Relaxed structures from a DFT study of Ag on Ge's site at the 90° Shockley partial in Ge (Fd-3m)

They can include metastable forms and reference structures, such as a clean host or a free molecule. Learned potentials proposed many of the starting structures, and made any amorphous part.

The defect in the dipole's cell (AgGe575, charge -1), relaxed in r2SCAN:
576
Lattice="19.6782 -19.7375 0.0104 21.9969 19.7375 -0.0297 0 0 16.0607" pbc="T T T"
Ge 20.494 -16.855 0.014
Ge 22.777 -16.015 0.013
Ge 15.709 -13.593 0.008
Ge 22.69 -13.556 0.009
Ge 18.031 -12.752 0.011
Ge 24.97 -12.686 0.006
Ge 11.003 -10.305 0.017
Ge 18.013 -10.281 0.008
Ge 24.952 -10.242 0.002
Ge 20.338 -9.454 0.006
Ge 20.38 -6.99 0.006
Ge 27.288 -6.974 -0.006
Ge 15.733 -6.163 0.001
Ge 22.707 -6.16 0.001
Ge 29.596 -6.161 0.016
Ge 8.612 -6.142 0.009
Ge 36.356 -3.85 0.011
Ge 15.839 -3.692 0.002
Ge 22.825 -3.698 0
Ge 29.67 -3.708 0.025
Ge 3.829 -2.872 0.02
Ge 18.213 -2.881 0
Ge 25.161 -2.866 -0.01
Ge 18.529 -0.429 0.007
Ge 1.126 0.416 0.031
Ge 7.668 2.921 -0.005
Ge 21.152 2.867 0
Ge 14.354 3.019 0.015
Ge 30.569 3.644 0.039
Ge 23.497 3.701 -0.001
Ge 37.772 3.671 -0.013
Ge 16.657 3.763 0.002
Ge 30.617 6.126 0.036
Ge 16.718 6.199 0.005
Ge 23.607 6.163 -0.002
Ge 32.978 6.925 -0.009
Ge 19.026 6.999 -0.002
Ge 25.947 6.979 0.001
Ge 19.049 9.445 0.001
Ge 25.979 9.448 -0.002
Ge 12.156 9.462 -0.016
Ge 14.455 10.258 0.02
Ge 21.351 10.279 -0.007
Ge 28.311 10.27 0.009
Ge 21.317 12.736 -0.008
Ge 28.287 12.746 -0.005
Ge 16.735 13.467 -0.002
Ge 23.62 13.566 -0.011
Ge 23.524 16.026 -0.013
Ge 18.908 16.827 -0.013
Ge 3.492 -0.409 0.082
Ge 7.949 0.452 0.071
Ge 14.432 12.692 0.051
Ge 31.964 -2.864 0.164
Ge 13.924 0.641 0.274
Ge 32.622 -0.514 0.767
Ge 11.603 0.65 1.305
Ge 34.864 -0.66 1.817
Ge 11.038 3.002 1.84
Ge 12.199 -6.084 1.942
Ge 12.237 -3.578 1.874
Ge 24.358 0.407 1.931
Ge 8.713 7.074 1.936
Ge 17.023 -16.864 2.012
Ge 19.32 -16.02 2.02
Ge 19.223 -13.562 2.015
Ge 26.121 -13.522 1.998
Ge 14.49 -12.808 2.016
Ge 21.527 -12.733 2.013
Ge 14.497 -10.308 2.009
Ge 21.501 -10.275 2.01
Ge 28.378 -10.24 1.981
Ge 16.836 -9.469 2.018
Ge 30.692 -9.484 2.001
Ge 9.835 -9.436 2.026
Ge 23.805 -9.436 2.011
Ge 30.693 -7.064 2.006
Ge 16.877 -6.988 2.02
Ge 23.842 -6.984 2.009
Ge 9.844 -6.926 2.012
Ge 19.224 -6.172 2.015
Ge 26.152 -6.16 2.001
Ge 5.033 -3.682 2.034
Ge 19.337 -3.704 2.018
Ge 26.256 -3.706 2.002
Ge 35.253 -3.053 2.03
Ge 21.689 -2.875 2.005
Ge 28.569 -2.899 2.033
Ge 7.357 -2.823 2.043
Ge 14.682 -2.818 1.986
Ge 21.982 -0.421 1.986
Ge 28.848 -0.438 1.961
Ge 17.494 0.42 2.035
Ge 39.357 0.41 1.98
Ge 4.258 2.89 2.014
Ge 17.716 2.878 2.013
Ge 24.649 2.863 1.998
Ge 34.143 3.501 1.991
Ge 20.038 3.7 2.008
Ge 27.034 3.652 1.997
Ge 6.503 3.773 1.979
Ge 13.267 3.899 1.996
Ge 34.146 6.031 1.99
Ge 27.119 6.136 2.001
Ge 20.144 6.156 2.005
Ge 13.294 6.304 2.009
Ge 15.605 7.034 2.012
Ge 22.462 6.993 2.003
Ge 29.495 9.45 2.024
Ge 15.61 9.461 2.022
Ge 22.499 9.455 2.004
Ge 17.909 10.262 2.014
Ge 24.819 10.285 2.002
Ge 17.877 12.699 2.018
Ge 24.795 12.751 2
Ge 20.156 13.551 2.002
Ge 27.114 13.588 2.002
Ge 20.06 16.002 1.997
Ge 22.335 16.848 1.994
Ge 22.01 19.309 1.998
Ge 32.979 -6.263 2.096
Ge 32.966 -3.835 2.15
Ge 15.179 -0.386 2.083
Ge 4.667 0.439 2.088
Ge 31.675 2.759 2.093
Ge 29.473 6.955 2.051
Ge 7.082 -0.352 2.196
Ge 31.141 0.338 2.464
Ge 11.742 -0.356 3.609
Ge 11.134 -2.764 3.91
Ge 27.68 0.383 3.931
Ge 35.82 0.351 3.867
Ge 9.882 3.858 3.861
Ge 9.869 6.282 3.92
Ge 20.5 -16.85 4.029
Ge 22.781 -16.009 4.03
Ge 15.72 -13.588 4.019
Ge 22.683 -13.558 4.022
Ge 18.04 -12.753 4.022
Ge 24.972 -12.725 4.015
Ge 11.004 -10.307 4.027
Ge 18.019 -10.286 4.02
Ge 24.939 -10.28 4.014
Ge 20.342 -9.46 4.018
Ge 27.232 -9.459 3.996
Ge 13.332 -9.433 4.008
Ge 20.381 -6.998 4.017
Ge 27.241 -7.031 4.007
Ge 13.353 -6.927 3.985
Ge 29.551 -6.295 4.01
Ge 22.702 -6.165 4.015
Ge 8.684 -6.052 4.031
Ge 15.716 -6.133 4.026
Ge 29.582 -3.888 4.022
Ge 15.794 -3.651 4.033
Ge 22.813 -3.707 4.01
Ge 8.672 -3.53 4.024
Ge 3.801 -2.88 4.031
Ge 18.191 -2.866 4.027
Ge 25.136 -2.88 4.004
Ge 3.47 -0.418 4.035
Ge 25.363 -0.422 3.982
Ge 38.21 -0.44 3.958
Ge 1.141 0.426 4.01
Ge 20.877 0.412 4.027
Ge 28.161 2.819 4.036
Ge 35.479 2.818 3.976
Ge 14.29 2.908 3.98
Ge 21.16 2.867 4.013
Ge 7.616 3.02 4.014
Ge 16.602 3.708 4.016
Ge 23.504 3.7 4.003
Ge 37.8 3.68 3.987
Ge 16.695 6.161 4.017
Ge 23.615 6.168 4.006
Ge 32.992 6.919 4.008
Ge 19.008 6.972 4.013
Ge 25.958 6.988 4.001
Ge 12.157 7.075 4.013
Ge 19.041 9.421 4.014
Ge 12.153 9.494 4.019
Ge 25.997 9.468 4.005
Ge 14.467 10.246 4.038
Ge 21.34 10.267 4.012
Ge 28.332 10.317 4.017
Ge 21.31 12.725 4.009
Ge 28.334 12.808 4.008
Ge 16.731 13.502 4.034
Ge 23.609 13.557 4.005
Ge 23.507 16.014 4.001
Ge 18.913 16.841 4.006
Ge 36.355 -3.798 4.058
Ge 18.505 -0.413 4.082
Ge 14.037 0.445 4.063
Ge 30.604 3.585 4.135
Ge 30.633 6.09 4.08
Ge 14.452 12.668 4.068
Ge 31.811 -2.987 4.178
Ge 8.048 0.632 4.3
Ge 31.222 -0.643 4.755
Ge 10.358 0.642 5.341
Ge 28.906 -0.636 5.766
Ge 10.917 2.985 5.87
Ge 17.009 -16.866 6.035
Ge 19.311 -16.029 6.038
Ge 19.216 -13.569 6.035
Ge 26.117 -13.507 6.038
Ge 14.547 -12.747 6.028
Ge 21.521 -12.742 6.033
Ge 14.524 -10.267 6.014
Ge 21.49 -10.285 6.03
Ge 28.384 -10.254 5.999
Ge 23.794 -9.456 6.022
Ge 30.684 -9.457 6.035
Ge 9.836 -9.444 6.036
Ge 16.858 -9.45 6.026
Ge 16.893 -6.98 6.022
Ge 23.82 -7.009 6.024
Ge 30.683 -7.036 6.042
Ge 9.845 -6.938 6.034
Ge 19.236 -6.168 6.024
Ge 26.125 -6.202 6.016
Ge 12.194 -6.092 6.01
Ge 26.188 -3.766 6.019
Ge 5.015 -3.698 6.029
Ge 19.349 -3.707 6.023
Ge 12.225 -3.588 5.985
Ge 28.489 -3.018 6.004
Ge 21.698 -2.875 6.02
Ge 35.18 -2.931 6.028
Ge 7.319 -2.818 6.02
Ge 34.912 -0.458 5.961
Ge 21.985 -0.423 6.029
Ge 24.315 0.425 6.005
Ge 39.368 0.41 5.959
Ge 4.261 2.903 6.029
Ge 17.7 2.871 6.027
Ge 24.628 2.878 6.018
Ge 13.228 3.743 5.997
Ge 20.032 3.689 6.018
Ge 26.999 3.693 6.014
Ge 34.31 3.659 6.025
Ge 6.512 3.796 6.043
Ge 20.141 6.148 6.019
Ge 34.224 6.137 6.013
Ge 13.263 6.189 6.005
Ge 27.103 6.163 6.017
Ge 15.572 6.985 6.026
Ge 22.462 6.983 6.014
Ge 29.455 6.979 6.046
Ge 8.727 7.05 5.955
Ge 15.596 9.424 6.04
Ge 22.497 9.445 6.016
Ge 29.491 9.465 6.027
Ge 17.901 10.233 6.022
Ge 24.817 10.272 6.013
Ge 17.88 12.673 6.021
Ge 24.789 12.738 6.01
Ge 20.154 13.551 6.016
Ge 27.104 13.577 6.011
Ge 20.069 16.009 6.013
Ge 22.347 16.852 6.012
Ge 22.049 19.32 5.992
Ge 32.984 -6.267 6.082
Ge 32.959 -3.846 6.133
Ge 14.639 -2.816 6.067
Ge 6.801 -0.38 6.129
Ge 4.496 0.436 6.068
Ge 17.327 0.425 6.096
Ge 31.983 2.805 6.129
Ge 14.899 -0.348 6.203
Ge 32.634 0.39 6.425
Ge 10.228 -0.388 7.62
Ge 27.912 0.357 7.842
Ge 10.854 -2.801 7.916
Ge 36.036 0.371 7.947
Ge 9.884 3.845 7.911
Ge 22.776 -16.016 8.046
Ge 15.725 -13.572 8.045
Ge 22.688 -13.558 8.041
Ge 18.044 -12.741 8.045
Ge 24.968 -12.69 8.038
Ge 11.005 -10.3 8.047
Ge 18.018 -10.273 8.041
Ge 24.946 -10.247 8.033
Ge 13.343 -9.458 8.025
Ge 20.341 -9.451 8.038
Ge 27.249 -9.428 8.008
Ge 13.379 -6.968 8.001
Ge 20.378 -6.988 8.039
Ge 27.275 -6.988 8.024
Ge 15.735 -6.161 8.033
Ge 22.703 -6.162 8.034
Ge 29.583 -6.185 8.046
Ge 8.613 -6.141 8.039
Ge 36.336 -3.807 8.007
Ge 8.531 -3.665 8.028
Ge 15.84 -3.691 8.034
Ge 22.813 -3.701 8.035
Ge 18.215 -2.881 8.033
Ge 25.144 -2.873 8.025
Ge 18.53 -0.428 8.042
Ge 25.504 -0.425 7.953
Ge 38.343 -0.44 7.992
Ge 20.867 0.413 8.023
Ge 28.195 2.824 7.98
Ge 35.511 2.811 8.041
Ge 7.667 2.921 8.025
Ge 21.148 2.866 8.029
Ge 14.353 3.019 8.046
Ge 23.491 3.701 8.025
Ge 37.814 3.698 8.031
Ge 16.656 3.762 8.033
Ge 30.636 6.104 8.034
Ge 16.717 6.198 8.036
Ge 23.604 6.164 8.026
Ge 9.861 6.267 7.965
Ge 32.993 6.93 8.021
Ge 12.16 7.04 8.008
Ge 19.027 6.993 8.027
Ge 25.943 6.982 8.026
Ge 19.052 9.437 8.029
Ge 12.158 9.462 8.015
Ge 25.978 9.451 8.025
Ge 14.461 10.248 8.048
Ge 21.351 10.278 8.023
Ge 28.308 10.279 8.032
Ge 21.32 12.736 8.022
Ge 28.286 12.753 8.022
Ge 16.729 13.496 8.012
Ge 23.622 13.567 8.02
Ge 23.528 16.027 8.02
Ge 18.903 16.83 8.014
Ge 20.493 -16.854 8.05
Ge 29.621 -3.739 8.051
Ge 3.831 -2.869 8.054
Ge 3.495 -0.407 8.118
Ge 1.131 0.418 8.071
Ge 7.948 0.453 8.102
Ge 30.609 3.604 8.052
Ge 14.441 12.678 8.077
Ge 31.936 -2.99 8.177
Ge 13.926 0.64 8.305
Ge 32.509 -0.645 8.68
Ge 11.604 0.649 9.335
Ge 34.796 -0.647 9.778
Ge 12.237 -3.578 9.905
Ge 11.038 3.002 9.871
Ge 26.121 -13.522 10.03
Ge 21.527 -12.733 10.047
Ge 14.497 -10.307 10.043
Ge 21.5 -10.275 10.043
Ge 28.377 -10.243 10.012
Ge 30.69 -9.488 10.032
Ge 23.805 -9.436 10.043
Ge 30.689 -7.068 10.04
Ge 23.841 -6.984 10.041
Ge 9.845 -6.927 10.042
Ge 19.224 -6.172 10.049
Ge 26.151 -6.161 10.032
Ge 12.199 -6.084 9.974
Ge 26.253 -3.707 10.034
Ge 35.234 -3.04 10.033
Ge 21.688 -2.875 10.043
Ge 14.683 -2.818 10.018
Ge 21.983 -0.421 10.028
Ge 28.791 -0.435 9.962
Ge 24.358 0.408 9.981
Ge 39.355 0.409 10.03
Ge 4.259 2.89 10.047
Ge 17.716 2.878 10.045
Ge 24.647 2.864 10.019
Ge 34.152 3.509 10.041
Ge 20.039 3.699 10.04
Ge 27.031 3.657 10.009
Ge 6.503 3.773 10.011
Ge 13.267 3.898 10.027
Ge 34.147 6.037 10.028
Ge 27.117 6.139 10.019
Ge 20.145 6.155 10.037
Ge 13.295 6.304 10.04
Ge 15.605 7.033 10.044
Ge 22.463 6.992 10.034
Ge 29.472 6.954 10.049
Ge 8.712 7.073 9.968
Ge 29.496 9.449 10.033
Ge 22.499 9.454 10.034
Ge 17.909 10.26 10.032
Ge 24.819 10.284 10.032
Ge 17.877 12.697 10.026
Ge 24.796 12.75 10.031
Ge 20.156 13.551 10.029
Ge 27.115 13.588 10.033
Ge 20.058 16.002 10.022
Ge 22.334 16.847 10.023
Ge 22.01 19.309 10.038
Ge 17.024 -16.865 10.064
Ge 19.321 -16.021 10.06
Ge 19.222 -13.562 10.052
Ge 14.491 -12.806 10.052
Ge 16.836 -9.469 10.051
Ge 9.836 -9.437 10.056
Ge 16.877 -6.987 10.053
Ge 32.983 -6.296 10.122
Ge 5.035 -3.682 10.066
Ge 19.337 -3.704 10.053
Ge 28.566 -2.899 10.068
Ge 7.358 -2.824 10.074
Ge 15.18 -0.386 10.116
Ge 4.67 0.439 10.122
Ge 17.495 0.421 10.07
Ge 31.674 2.791 10.131
Ge 15.61 9.461 10.056
Ge 32.973 -3.879 10.177
Ge 7.085 -0.352 10.228
Ge 31.079 0.38 10.33
Ge 11.741 -0.356 11.639
Ge 11.133 -2.765 11.94
Ge 35.706 0.29 11.925
Ge 9.882 3.857 11.892
Ge 24.975 -12.719 12.047
Ge 24.945 -10.273 12.045
Ge 13.328 -9.436 12.041
Ge 27.239 -9.447 12.028
Ge 20.382 -7 12.05
Ge 27.255 -7.015 12.038
Ge 13.351 -6.929 12.017
Ge 29.566 -6.268 12.043
Ge 22.704 -6.164 12.048
Ge 36.363 -3.829 12.045
Ge 22.821 -3.706 12.045
Ge 25.148 -2.876 12.041
Ge 38.151 -0.45 11.98
Ge 25.401 -0.421 12.024
Ge 1.145 0.424 12.044
Ge 27.73 0.392 11.988
Ge 28.145 2.842 12.049
Ge 35.427 2.773 12.045
Ge 14.29 2.908 12.011
Ge 21.163 2.868 12.044
Ge 7.617 3.019 12.045
Ge 16.603 3.709 12.048
Ge 23.51 3.699 12.032
Ge 37.76 3.651 12.03
Ge 16.696 6.163 12.05
Ge 23.618 6.167 12.035
Ge 9.868 6.28 11.951
Ge 32.981 6.914 12.044
Ge 19.008 6.975 12.042
Ge 25.962 6.986 12.03
Ge 12.156 7.074 12.044
Ge 19.039 9.425 12.04
Ge 25.999 9.465 12.033
Ge 21.34 10.267 12.041
Ge 28.336 10.305 12.041
Ge 21.308 12.724 12.038
Ge 28.336 12.799 12.035
Ge 16.733 13.481 12.04
Ge 23.609 13.555 12.036
Ge 23.505 16.012 12.031
Ge 18.909 16.84 12.029
Ge 20.504 -16.851 12.064
Ge 22.783 -16.007 12.063
Ge 15.701 -13.61 12.057
Ge 22.687 -13.555 12.054
Ge 18.025 -12.765 12.057
Ge 11.001 -10.311 12.059
Ge 18.013 -10.294 12.053
Ge 20.337 -9.464 12.051
Ge 8.683 -6.055 12.061
Ge 15.714 -6.135 12.058
Ge 29.621 -3.851 12.057
Ge 15.793 -3.652 12.065
Ge 8.672 -3.533 12.055
Ge 3.8 -2.883 12.062
Ge 18.189 -2.866 12.061
Ge 3.473 -0.42 12.068
Ge 18.506 -0.413 12.118
Ge 14.035 0.445 12.094
Ge 20.881 0.412 12.067
Ge 30.613 6.12 12.082
Ge 12.151 9.493 12.051
Ge 14.464 10.246 12.073
Ge 14.448 12.668 12.11
Ge 31.865 -2.957 12.178
Ge 30.55 3.637 12.154
Ge 8.049 0.631 12.331
Ge 31.435 -0.542 12.583
Ge 10.359 0.642 13.372
Ge 29.078 -0.589 13.779
Ge 10.918 2.984 13.9
Ge 14.509 -10.29 14.045
Ge 28.385 -10.251 14.03
Ge 26.145 -6.178 14.047
Ge 12.192 -6.093 14.04
Ge 26.235 -3.736 14.049
Ge 12.223 -3.589 14.015
Ge 28.546 -2.962 14.041
Ge 34.826 -0.661 14.005
Ge 24.342 0.421 14.044
Ge 39.342 0.396 13.977
Ge 24.631 2.877 14.05
Ge 13.228 3.744 14.028
Ge 20.035 3.693 14.049
Ge 34.18 6.076 14.048
Ge 13.263 6.189 14.036
Ge 20.142 6.154 14.049
Ge 22.465 6.982 14.045
Ge 8.728 7.053 13.986
Ge 22.498 9.445 14.046
Ge 17.899 10.234 14.05
Ge 24.819 10.268 14.044
Ge 17.876 12.673 14.047
Ge 24.789 12.735 14.04
Ge 20.152 13.548 14.044
Ge 27.106 13.567 14.041
Ge 20.062 16.004 14.041
Ge 22.34 16.85 14.039
Ge 22.033 19.316 14.015
Ge 16.997 -16.879 14.065
Ge 19.301 -16.035 14.067
Ge 19.213 -13.573 14.065
Ge 26.119 -13.506 14.069
Ge 14.508 -12.779 14.06
Ge 21.52 -12.742 14.063
Ge 21.494 -10.282 14.06
Ge 16.845 -9.463 14.056
Ge 30.683 -9.454 14.065
Ge 9.833 -9.447 14.068
Ge 23.8 -9.448 14.052
Ge 16.888 -6.989 14.053
Ge 23.835 -6.997 14.055
Ge 30.683 -7.032 14.075
Ge 9.843 -6.94 14.065
Ge 19.232 -6.173 14.055
Ge 32.974 -6.244 14.119
Ge 5.015 -3.705 14.059
Ge 19.35 -3.71 14.053
Ge 35.243 -3.046 14.058
Ge 21.7 -2.875 14.052
Ge 7.318 -2.82 14.05
Ge 14.636 -2.817 14.098
Ge 22.003 -0.423 14.063
Ge 4.499 0.435 14.099
Ge 17.324 0.426 14.126
Ge 31.748 2.737 14.14
Ge 4.264 2.902 14.059
Ge 17.703 2.871 14.058
Ge 34.161 3.568 14.059
Ge 26.997 3.693 14.05
Ge 6.514 3.796 14.073
Ge 27.103 6.163 14.05
Ge 15.571 6.988 14.058
Ge 29.455 6.976 14.081
Ge 15.593 9.428 14.075
Ge 29.489 9.46 14.058
Ge 32.959 -3.815 14.181
Ge 6.802 -0.382 14.159
Ge 14.896 -0.348 14.233
Ag 32.634 0.442 14.498
Ge 10.228 -0.388 15.651
Ge 10.853 -2.802 15.946
Ge 35.98 0.314 15.944
Ge 28.002 0.361 15.873
Ge 9.885 3.845 15.941
Ge 27.254 -9.418 16.038
Ge 13.378 -6.971 16.031
Ge 25.561 -0.422 15.985
Ge 38.316 -0.448 16.009
Ge 20.866 0.414 16.047
Ge 28.188 2.836 16.029
Ge 35.46 2.763 16.038
Ge 9.861 6.267 15.995
Ge 12.16 7.041 16.037
Ge 13.338 -9.461 16.054
Ge 8.53 -3.666 16.059
